{"compound": "PbGeTeO6", "space_group": "P312", "method": "MGGAC", "hole mass (harmonic mean over directions) [m_e]": 0.650}
{"compound": "BaBiAsB2O7", "space_group": "R3", "method": "MS-PBEl", "hole mass (harmonic mean over directions) [m_e]": 1.772}
{"compound": "As4S5", "space_group": "P21", "method": "TASK", "hole mass (harmonic mean over directions) [m_e]": 1.400}
{"compound": "GeSnS3Se", "space_group": "Pm", "method": "rVV10", "remark": "doubtful: the gap is so narrow that the bands may be inverted", "hole mass (harmonic mean over directions) [m_e]": 0.601}
{"compound": "Mg2Se3S", "space_group": "Pm", "method": "DFT (r2SCAN)", "remark": "doubtful", "hole mass (harmonic mean over directions) [m_e]": 0.583}
{"compound": "CsAgTe", "space_group": "P63/mmc", "method": "LDA+SOC", "remark": "doubtful: the gap is so narrow that the bands may be inverted", "hole mass (harmonic mean over directions) [m_e]": 0.064}
{"compound": "Rb2HfCl6", "space_group": "P-3m1", "method": "DFT (LDA)", "remark": "doubtful", "hole mass (harmonic mean over directions) [m_e]": 1.696}
{"compound": "BaCaZnS3", "space_group": "Cmcm", "method": "DFT-PBEsol", "hole mass (harmonic mean over directions) [m_e]": 0.574}
{"compound": "RbLiPtF6", "space_group": "P312", "method": "SOGGA", "remark": "doubtful", "hole mass (harmonic mean over directions) [m_e]": 6.506}
{"compound": "ZnCd3SSe2Te", "space_group": "P1", "method": "DFT-PBEsol", "hole mass (harmonic mean over directions) [m_e]": 0.183, "shear modulus (Hill average) [GPa]": 17.90, "Young's modulus (Hill average) [GPa]": 48.32, "highest zone-centre vibration of the computed cell [cm⁻¹]": 279.1, "energy of mixing from Zn4SSe2Te and Cd4SSe2Te in the I-4 structure [meV/atom]": 3.570, "Poisson's ratio (Hill average)": 0.350}
{"compound": "SrNa2SiS3Se", "space_group": "Cm", "method": "DFT-PBEsol", "hole mass (harmonic mean over directions) [m_e]": 1.085, "shear modulus (Hill average) [GPa]": 18.14, "Young's modulus (Hill average) [GPa]": 44.87, "Poisson's ratio (Hill average)": 0.237, "longitudinal speed of sound in a polycrystal [km/s]": 4.103}
{"compound": "Ca2CdZnSe4", "space_group": "R3m", "method": "DFT (LDA)", "hole mass (harmonic mean over directions) [m_e]": 0.430}
{"compound": "Sr2IrH5", "space_group": "I4mm", "method": "DFT-PBEsol", "hole mass (harmonic mean over directions) [m_e]": 1.139, "shear modulus (Hill average) [GPa]": 29.29, "Young's modulus (Hill average) [GPa]": 72.62, "elastic constant C11 [GPa]": 78.49, "elastic constant C12 [GPa]": 33.90}
{"compound": "MgLi2TiSe4", "space_group": "I-4", "method": "hybrid DFT (HSE06)", "hole mass (harmonic mean over directions) [m_e]": 1.134}
{"compound": "KGeSb", "space_group": "P63mc", "method": "DFT (r2SCAN)", "hole mass (harmonic mean over directions) [m_e]": 0.292}
{"compound": "MoTlOCl4", "space_group": "C2", "method": "DFT (r2SCAN)", "hole mass (harmonic mean over directions) [m_e]": 1.098, "largest spin moment on one atom [μB]": 0.467}
{"compound": "B4AsP3", "space_group": "Cm", "method": "DFT (LDA)", "hole mass (harmonic mean over directions) [m_e]": 0.358, "energy of mixing from BP and BAs in the P63mc structure [meV/atom]": 12.22}
{"compound": "In4AlSb5", "space_group": "I-4", "method": "AK13", "hole mass (harmonic mean over directions) [m_e]": 0.114}
{"compound": "KAg2PO4", "space_group": "I-42m", "method": "r2SCAN+D4", "hole mass (harmonic mean over directions) [m_e]": 1.116}
{"compound": "Hf2ZrS4Se2", "space_group": "P3m1", "method": "rVV10", "hole mass (harmonic mean over directions) [m_e]": 0.310, "shear modulus (Hill average) [GPa]": 24.14, "Young's modulus (Hill average) [GPa]": 59.83, "elastic constant C11 [GPa]": 127.4, "elastic constant C12 [GPa]": 26.62}
{"compound": "LuMgPO", "space_group": "R-3m", "method": "DFT (r2SCAN)", "hole mass (harmonic mean over directions) [m_e]": 0.616}
{"compound": "AgCuZnSiTe3Se", "space_group": "P1", "method": "DFT (LDA)", "hole mass (harmonic mean over directions) [m_e]": 0.166, "energy of mixing from AgCuZnSiSe4 and AgCuZnSiTe4 in the I-4 structure [meV/atom]": 10.12}
{"compound": "LiMgP", "space_group": "P63mc", "method": "DFT (r2SCAN)", "hole mass (harmonic mean over directions) [m_e]": 0.527}
{"compound": "AgGaSnO4", "space_group": "I-4", "method": "vdW-DF3-opt1", "remark": "doubtful", "hole mass (harmonic mean over directions) [m_e]": 2.820}